- lutetium-doped wurtzite GaN (33.3% of cation sites), (0001) film with εxx = εyy = -2% in the film plane, one Ga32Lu16N48 SQS supercell, all dipoles reversed together via the layered hexagonal structure: r2SCAN+rVV10 (remark: not checked against measurements) polarisation switching barrier 446.8 meV per formula unit, E_reversed − E_initial (dopants fixed in place) 2.1 meV per formula unit, ½ΔP on switching, c-axis component 121.5 μC/cm2
- wurtzite-type AlN with lithium substituted on 12.5% and tantalum on 12.5% of the cation sites, stress-free, one Al36Li6Ta6N48 SQS, most favourable unconstrained ferroelectric reversal path identified in a cell of 48 f.u.: r2SCAN meta-GGA (remark: not checked against measurements) polarisation switching barrier 12.1 meV per formula unit
- calcium-doped wurtzite ZnO (8.33% of cation sites), (0001) film with εxx = εyy = -1% in the film plane, one Zn44Ca4O48 SQS supercell, all dipoles reversed together via the layered hexagonal structure: r2SCAN meta-GGA (remark: not checked against measurements) polarisation switching barrier 265.8 meV per formula unit, E_reversed − E_initial (dopants fixed in place) 0.1 meV per formula unit, ½ΔP on switching, c-axis component 84.8 μC/cm2
- polar o-ZrO2 with 6.25% of the cations replaced by Mg and 3.12% of the O sites left vacant as compensation, (111) thin film, in-plane biaxial strain 0%, one Zr30Mg2O62 quasirandom supercell, homogeneous ferroelectric switching with the path passing through the tetragonal polymorph: HSE06 on r2SCAN+rVV10 geometries (remark: not checked against measurements; the tetragonal structure is distorted) polarisation switching barrier 15.9 meV per formula unit
- orthorhombic Pca2_1 HfO2 with Y and Gd on 6.25% and 6.25% of the cation sites and compensating V_O on 3.12% of the O sites, stress-free, one Hf28Y2Gd2O62 SQS, most favourable unconstrained ferroelectric reversal path identified in a cell of 32 f.u.: HSE06 on r2SCAN+rVV10 geometries (remark: not checked against measurements) polarisation switching barrier 34.6 meV per formula unit
- polar orthorhombic (Pca21) HfO2 with Sc on 6.25% of the cation sites and W on 3.12% of the cation sites, stress-free, one quasi-random Hf29Sc2WO64 cell, uniform polarization reversal with the polar and spacer layers swapping roles: r2SCAN meta-GGA (remark: not checked against measurements; another path to the same state is lower) polarisation switching barrier 54.7 meV per formula unit
- La,P-codoped polar orthorhombic Hf0.5Zr0.5O2 (Pca2₁) with 3.12% La and 3.12% P on the cation sites, stress-free, one Hf15Zr15LaPO64 SQS, most favourable unconstrained ferroelectric reversal path identified in a cell of 32 f.u.: HSE06 on r2SCAN+rVV10 geometries (remark: not checked against measurements; its saddle is one of uniform reversal) polarisation switching barrier 31.9 meV per formula unit
- polar orthorhombic (Pca21) HfO2 with In on 6.25% of the cation sites and compensating vacancies on 1.56% of the O sites, (001) film at -2% biaxial strain, one quasi-random Hf30In2O63 cell, uniform polarization reversal with oxygen crossing the cation planes, through Pbcm: r2SCAN+rVV10 (remark: not checked against measurements) polarisation switching barrier 162.1 meV per formula unit, E_reversed − E_initial (dopants fixed in place) 10.6 meV per formula unit, ½ΔP on switching, c-axis component 67.6 μC/cm2
- Zn,W-codoped polar orthorhombic Hf0.5Zr0.5O2 (Pca2₁) with 6.25% Zn and 6.25% W on the cation sites, unstressed, one Hf14Zr14Zn2W2O64 SQS, uniform polarization inversion, SA-type oxygen displacement across the cation planes, Pbcm structure on the path: DFT-LDA (remark: not checked against measurements) polarisation switching barrier 130.5 meV per formula unit, E_reversed − E_initial (dopants fixed in place) 2.1 meV per formula unit, ½ΔP on switching, c-axis component 68.5 μC/cm2
- wurtzite AlN with Ca on 16.7% of the cation sites and Ti on 16.7% of the cation sites, (0001) film at 0% biaxial strain, one quasi-random Al32Ca8Ti8N48 cell, lowest unconstrained path found for polarization reversal in 48 formula units: HSE06 on r2SCAN+rVV10 geometries (remark: not checked against measurements) polarisation switching barrier 48.7 meV per formula unit
- polar orthorhombic (Pca21) ZrO2 with In on 6.25% of the cation sites and compensating vacancies on 1.56% of the O sites, (001) film at 0% biaxial strain, one quasi-random Zr30In2O63 cell, uniform polarization reversal with oxygen crossing the cation planes, through Pbcm: r2SCAN+rVV10 (remark: not checked against measurements) polarisation switching barrier 147.0 meV per formula unit, E_reversed − E_initial (dopants fixed in place) 11.1 meV per formula unit, ½ΔP on switching, c-axis component 67.2 μC/cm2
- B4 GaN with 2.08% P occupancy of the anion site, stress: 0, cell: Ga48PN47, polarization switching: homogeneous, path: via layered hexagonal: DFT-LDA (remark: not checked against measurements) polarisation switching barrier 489.2 meV per formula unit, E_reversed − E_initial (dopants fixed in place) 0.0 meV per formula unit, ½ΔP on switching, c-axis component 135.4 μC/cm2
- wurtzite-type GaN with beryllium substituted on 25% and zirconium on 25% of the cation sites, stress-free, one Ga24Be12Zr12N48 SQS, most favourable unconstrained ferroelectric reversal path identified in a cell of 48 f.u.: r2SCAN meta-GGA (remark: not checked against measurements) polarisation switching barrier 60.3 meV per formula unit
- wurtzite-type GaN with calcium substituted on 8.33% and silicon on 8.33% of the cation sites, (0001) film, biaxial strain ε = 0%, one Ga40Ca4Si4N48 quasirandom cell, lowest-lying unconstrained +P to −P path found, 48 f.u.: r2SCAN meta-GGA (remark: not checked against measurements) polarisation switching barrier 94.8 meV per formula unit
- wurtzite-type AlN with indium substituted on 8.33% and gadolinium on 8.33% of the cation sites, stress-free, one Al40In4Gd4N48 SQS, most favourable unconstrained ferroelectric reversal path identified in a cell of 48 f.u.: DFT (PBEsol) (remark: not checked against measurements) polarisation switching barrier 81.8 meV per formula unit
- Y,Mo-codoped polar orthorhombic Hf0.5Zr0.5O2 (Pca2₁) with 12.5% Y and 6.25% Mo on the cation sites, cell relaxed to zero stress, single Hf13Zr13Y4Mo2O64 SQS, all units switched together via the tetragonal structure: r2SCAN+rVV10 (remark: not checked against measurements; the tetragonal structure is distorted) polarisation switching barrier 26.2 meV per formula unit, E_reversed − E_initial (dopants fixed in place) 4.0 meV per formula unit, ½ΔP on switching, c-axis component 48.2 μC/cm2